Computed values

DFT (r2SCAN) gives an interstitial N atom in sphalerite (ZnS) a nearest-neighbor N-S distance (charge state +1) of 1.57 Å, a nearest-neighbor N-S distance (charge state 0) of 1.66 Å and a nearest-neighbor N-S distance (charge state -1) of 1.70 Å.